Computed values

LaGdPt2Bi2 (P-4m2) / PW91+U (remark: doubtful: it includes the strain energy of another functional's geometry) / ΔE<sub>mix</sub> vs. F-43m GdPtBi and F-43m LaPtBi: 5.162 meV/atom